Within r²SCAN, I substituting for S (site 1 of 3) in AgCd2GaS4 [Pmn21] (1 in 16) is found to have a unit-cell parameter a of 8.234 Å, a cell parameter along the b axis of 7.056 Å, a unit-cell edge length c of 6.719 Å, an average bond length at the dopant site (4 nearest neighbors) of 2.944 Å and a per-atom volume change ΔV/V_0 of 3.945 %.
GeSi2 [Amm2] was studied in r²SCAN, where its unit-cell parameter a equals 12.84 Å, its cell parameter along the b axis equals 3.886 Å and its unit-cell edge length c equals 10.85 Å.
ScBiO3 [Pnma] was studied in HSE, where its unit-cell parameter a equals 5.865 Å, its cell parameter along the b axis equals 8.014 Å, its unit-cell edge length c equals 5.534 Å, its crystal density equals 7.710 g cm⁻³, its average nearest-neighbor distance ⟨d_NN⟩ equals 2.139 Å and its separation of the closest pair of atoms equals 2.118 Å.
NiPt2Y3 [P4/mmm] was studied in r²SCAN, where its unit-cell parameter a equals 3.449 Å, its unit-cell edge length c equals 10.35 Å, its crystal density equals 9.655 g cm⁻³, its average nearest-neighbor distance ⟨d_NN⟩ equals 2.978 Å and its separation of the closest pair of atoms equals 2.954 Å.
La on the Sr site in BLiO3Sr [P2_1/c] (substitution level 1/4) was studied in r²SCAN, where its unit-cell parameter a equals 6.594 Å, its cell parameter along the b axis equals 6.637 Å, its unit-cell edge length c equals 7.669 Å, its average bond length at the dopant site (7 nearest neighbors) equals 2.570 Å and its per-atom volume change ΔV/V_0 equals 0.370 %.
Cd on the Si site in Mg2O4Si [Fd-3m] (dopant: Cd, 25%) was studied in r²SCAN, where its unit-cell parameter a equals 8.258 Å, its average bond length at the dopant site (4 nearest neighbors) equals 2.123 Å and its per-atom volume change ΔV/V_0 equals 7.470 %.
Cr on the Mo site (next to 3 S and 3 Se) in MoS3SeTa [P1] (substitution level 1/4) was studied in rVV10, where its unit-cell parameter a equals 3.328 Å, its cell parameter along the b axis equals 5.756 Å, its unit-cell edge length c equals 12.87 Å, its average bond length at the dopant site (6 nearest neighbors) equals 2.458 Å and its per-atom volume change ΔV/V_0 equals -0.646 %.
Cu on the Sn site in rocksalt SeSn [Fm-3m] (substitution level 1/16) was studied in r²SCAN (remark: doubtful: the cells may differ in a second way, such as a distortion that only some of them made, so their differences needn't come from the stated change), where its unit-cell parameter a equals 6.019 Å, its average bond length at the dopant site (6 nearest neighbors) equals 2.920 Å and its per-atom volume change ΔV/V_0 equals 0.892 %.
W substituting for Nb (next to 4 C and 2 N) in Ti3NbC2N2 [Pm] (1 in 4) was studied in r²SCAN, where its unit-cell parameter a equals 6.113 Å, its cell parameter along the b axis equals 4.311 Å, its unit-cell edge length c equals 6.836 Å, its average bond length at the dopant site (6 nearest neighbors) equals 2.150 Å and its per-atom volume change ΔV/V_0 equals -0.601 %.
Within r²SCAN, Sb on the Hf site in CuHfKS3 [Cmcm] (substitution level 1/6) is found to have a unit-cell parameter a of 3.751 Å, a cell parameter along the b axis of 14.10 Å, a unit-cell edge length c of 9.831 Å, an average bond length at the dopant site (6 nearest neighbors) of 2.660 Å and a per-atom volume change ΔV/V_0 of 1.490 %.
Within r²SCAN, AuIrSr4 [P4/mmm] is found to have a unit-cell parameter a of 5.220 Å, a unit-cell edge length c of 7.456 Å, a crystal density of 6.047 g cm⁻³, an average nearest-neighbor distance ⟨d_NN⟩ of 3.168 Å and a separation of the closest pair of atoms of 3.147 Å.
Within r²SCAN, Nb substituting for Mo (site 1 of 3) in TaW3Mo3N7 [Cm] (1 in 9) is found to have a unit-cell parameter a of 7.573 Å, a cell parameter along the b axis of 2.878 Å, a unit-cell edge length c of 13.19 Å, an average bond length at the dopant site (6 nearest neighbors) of 2.195 Å and a per-atom volume change ΔV/V_0 of 0.313 %.
Ge on the Se site (4-fold site) in Bi2O10Se3 [C2/c] (substitution level 1/6) was studied in GGA-PBEsol, where its unit-cell parameter a equals 16.06 Å, its cell parameter along the b axis equals 7.269 Å, its unit-cell edge length c equals 8.154 Å, its average bond length at the dopant site (4 nearest neighbors) equals 1.768 Å and its per-atom volume change ΔV/V_0 equals -0.848 %.
Ni on the Li site (site 1 of 2) in Cl6GeLi2Pb [R3] (substitution level 1/6) was studied in r²SCAN, where its unit-cell parameter a equals 6.872 Å, its unit-cell edge length c equals 18.03 Å, its average bond length at the dopant site (6 nearest neighbors) equals 2.504 Å and its per-atom volume change ΔV/V_0 equals -1.018 %.
Ga4Se3S [Cm] was studied in r²SCAN+D3(BJ), where its unit-cell parameter a equals 16.05 Å, its cell parameter along the b axis equals 3.712 Å, its unit-cell edge length c equals 6.422 Å, its crystal density equals 4.796 g cm⁻³, its average nearest-neighbor distance ⟨d_NN⟩ equals 2.405 Å and its lattice angle β of the conventional cell equals 97.56 degrees.
Within r²SCAN, Cl substituting for O in Ba2TiMoO6 [I4/mmm] (1 in 18) is found to have a unit-cell parameter a of 5.796 Å, a unit-cell edge length c of 8.047 Å, an average bond length at the dopant site (2 nearest neighbors) of 2.312 Å and a per-atom volume change ΔV/V_0 of 4.160 %.
Within r²SCAN, Al on the Ge site in GeO5Sr3 [P-43m] (substitution level 1/4) is found to have a unit-cell parameter a of 5.290 Å, an average bond length at the dopant site (4 nearest neighbors) of 1.769 Å and a per-atom volume change ΔV/V_0 of -0.756 %.
HgSe2Zn [Pna2_1] was studied in HSE, where its unit-cell parameter a equals 7.239 Å, its cell parameter along the b axis equals 8.391 Å, its unit-cell edge length c equals 6.872 Å, its crystal density equals 6.745 g cm⁻³, its average nearest-neighbor distance ⟨d_NN⟩ equals 2.519 Å and its separation of the closest pair of atoms equals 2.468 Å.
Within r²SCAN, Sn on the Ga site in Ga3Ge2O14Sr3Ta [P321] (substitution level 1/6) is found to have a unit-cell parameter a of 8.396 Å, a unit-cell edge length c of 5.217 Å, an average bond length at the dopant site (4 nearest neighbors) of 2.057 Å and a per-atom volume change ΔV/V_0 of 1.993 %.
Within r²SCAN, Pt on the Ir site (site 2 of 2) in Al2CrCuIr2Zr2 [P-4m2] (substitution level 1/8) is found to have a unit-cell parameter a of 4.421 Å, a unit-cell edge length c of 6.444 Å, an average bond length at the dopant site (8 nearest neighbors) of 2.722 Å and a per-atom volume change ΔV/V_0 of 0.025 %.
Sb on the Sn site (site 1 of 3) in La2Pd3Sn4Zn [C222] (substitution level 1/12) was studied in GGA-PBEsol, where its unit-cell parameter a equals 6.389 Å, its cell parameter along the b axis equals 6.393 Å, its unit-cell edge length c equals 10.88 Å, its average bond length at the dopant site (4 nearest neighbors) equals 2.652 Å and its per-atom volume change ΔV/V_0 equals 0.214 %.
Within r²SCAN, Pd substituting for Li in RbLiMoO4 [Cc] (1 in 4) is found to have a unit-cell parameter a of 9.822 Å, a cell parameter along the b axis of 5.759 Å, a unit-cell edge length c of 9.982 Å, an average bond length at the dopant site (4 nearest neighbors) of 2.292 Å and a per-atom volume change ΔV/V_0 of 1.078 %.
Within r²SCAN, Al5Ni2Ta [I4/mmm] is found to have a unit-cell parameter a of 3.938 Å and a unit-cell edge length c of 14.17 Å.
Within r²SCAN, Ga on the Al site in AlCo3Ge4Y2 [P-4m2] (substitution level 1/4) (remark: doubtful: the cells may be in different spin or electronic states, so their differences needn't come from the stated change) is found to have a unit-cell parameter a of 4.037 Å, a unit-cell edge length c of 10.06 Å and a per-atom volume change ΔV/V_0 of 0.709 %.
Ge on the C site in AgCNO [P2_1/m] (dopant: Ge, 12.5%) was studied in r²SCAN+D3(BJ), where its unit-cell parameter a equals 3.311 Å, its cell parameter along the b axis equals 6.056 Å, its unit-cell edge length c equals 5.773 Å, its average bond length at the dopant site (2 nearest neighbors) equals 1.677 Å and its per-atom volume change ΔV/V_0 equals 1.691 %.
Hg on the Al site in AlSb [Pa-3] (substitution level 1/16) was studied in r²SCAN, where its unit-cell parameter a equals 7.577 Å, its average bond length at the dopant site (4 nearest neighbors) equals 2.832 Å and its per-atom volume change ΔV/V_0 equals 0.411 %.
HfSeH2 [R-3m] was studied in r²SCAN+D3(BJ), where its unit-cell parameter a equals 3.477 Å and its unit-cell edge length c equals 29.10 Å.
C4NbSi2W [P3m1] was studied in r²SCAN, where its unit-cell parameter a equals 3.146 Å, its unit-cell edge length c equals 11.06 Å, its crystal density equals 6.673 g cm⁻³, its average nearest-neighbor distance ⟨d_NN⟩ equals 1.938 Å and its separation of the closest pair of atoms equals 1.890 Å.
Au4CuGa2Sr [R-3m] was studied in r²SCAN, where its unit-cell parameter a equals 4.399 Å, its unit-cell edge length c equals 28.03 Å, its crystal density equals 11.43 g cm⁻³, its average nearest-neighbor distance ⟨d_NN⟩ equals 2.698 Å and its separation of the closest pair of atoms equals 2.597 Å.
Within r²SCAN, Br on the Te site in Bi2O2Te [I4/mmm] (substitution level 1/5) is found to have a unit-cell parameter a of 4.000 Å, a unit-cell edge length c of 12.72 Å, an average bond length at the dopant site (22 nearest neighbors) of 3.755 Å and a per-atom volume change ΔV/V_0 of 0.003 %.
Within r²SCAN, Ge on the Si site in Nb2Si2Ti [P4/mbm] (substitution level 1/12) is found to have a unit-cell parameter a of 6.676 Å, a unit-cell edge length c of 3.500 Å, an average bond length at the dopant site (9 nearest neighbors) of 2.637 Å and a per-atom volume change ΔV/V_0 of 0.467 %.
Within GGA-PBEsol, AlCd2LiSe4 [I-4] is found to have a unit-cell parameter a of 5.845 Å and a unit-cell edge length c of 11.79 Å.